rhombohedral In2Zn3Te6 (R3) / DFT-r2SCAN / B0: 34 GPa
cubic SnZrCu2 (Fm-3m) / DFT-r2SCAN / B0: 129 GPa
AuGaO2 (R-3m) / DFT-r2SCAN / B0: 179 GPa
monoclinic VLiK2O4 (C2/m) / DFT-r2SCAN / B0: 41 GPa
orthorhombic GaSr2SbS5 (Pnma) / r2SCAN+rVV10 / B0: 39 GPa
Au2Bi (Fd-3m) / DFT-r2SCAN / B0: 111 GPa
tetragonal CoFe6Si (P4/mmm) / DFT-r2SCAN / B0: 183 GPa
tetragonal MnCd4Te5 (I-4) / r2SCAN+rVV10 / B0: 43 GPa
rhombohedral Mo2O3 (R-3c) / DFT-r2SCAN / B0: 294 GPa
orthorhombic Ta2O5 (Pnma) / DFT-r2SCAN / B0: 118 GPa
orthorhombic SrSi6N8 (Imm2) / r2SCAN+rVV10 / B0: 165 GPa
monoclinic Nb2Mg2O7 (P21/c) / DFT-r2SCAN / B0: 140 GPa